Simulation summary

formula	case	functional	remark	result
the sublimation Al2(C9H14N2)2(Me)2(s) → Al2(C9H14N2)2(Me)2(g) (C9H14N2 has SMILES CC(C)(C)[N-]Cc1ccc[n-]1)	molecular crystal, space group C2/c, 4 formula units per primitive cell	r2SCAN-D4//rev-vdW-DF2	the same calculation in rev-vdW-DF2 missed its lab check on differences between like compounds	electronic energy change on sublimation (no vibrational terms) 146.2 kJ mol⁻¹; ΔH_sub(298 K) estimated as ΔE_static − 2RT 141.3 kJ mol⁻¹; ΔE_disp (D4 part of the static sublimation energy) 87.8 kJ mol⁻¹
gaseous Os(C8H10O)(acac)2 (C8H10O has SMILES C1=CC2CC=CC(C1)O2)	from the crystal with space group P1̄, 2 formula units per primitive cell, hypothetical packing copied from the Ru analogue	r2SCAN on an unrelaxed geometry taken from a crystal	-	energy of the S = 1 state relative to the S = 0 state 229 kJ mol⁻¹
protonolysis reaction Mo(CH₂CHCH₂)₄(g) + N₂H₄(g) → Mo(CH₂CHCH₂)₃(NH₂NH)(g) + CH₃CHCH₂(g)	-	ωB97X-D3(BJ)	-	entropy of activation at 298 K and 1 bar (singlet pathway, from separated reactants) -161.1 J/(mol K); zero-point energy correction to the activation enthalpy from separated reactants (singlet pathway) -8.7 kJ mol⁻¹
perovskite SrTiO₃ with 1 Sr replaced by Ca and 1 Ti by Zr in a supercell of 8 formula units	a single unstressed quasi-random cell	DFT-LDA	not checked against measurements; the perovskite cell's tilts and polarity may come from its cation order	energy measured from the phase-separated perovskites 0.875 SrTiO₃ + 0.125 CaZrO₃ 78.1 meV per formula unit